Rh3Co3V2 (Pmmm)
functional: r²SCAN
compression modulus: 214 GPa

ZrSe3 (P21/m)
functional: r²SCAN+rVV10
compression modulus: 38 GPa